DFT results

When an ordered monolayer of the carboxylic acid C7H5F9O2 (R-COOH → RCOO* + ½ H2, R = 1H,1H,2H,2H-perfluorohexyl) on bare W(110) substrate (2.36 molecules per nm², 1 per cell) is calculated with rev-vdW-DF2 (remark: this kind of calculation missed its lab check; such changes were mostly too negative; a carboxylate has bent over, and binds through its carbon too), the change in work function on coating is 0.26 eV.
We ran r2SCAN+rVV10 on rev-vdW-DF2 geometries on an ordered monolayer of the phosphonic acid C4H11O3P (R-PO(OH)2 → RPO3H* + H*, R = butyl, H* on a surface anion) on bare (001) surface of the monoclinic polymorph of ZrO<sub>2</sub> (2.48 molecules per nm², 2 per cell) (remark: this kind of calculation missed its lab check; such changes were mostly too negative; the surface may rebuild to a lower form; protons moved, so the layer isn't quite the equation's product; includes a rearrangement of the surface) and found that its change in work function on coating (the step in the vacuum level, with no band bending) is -1.73 eV.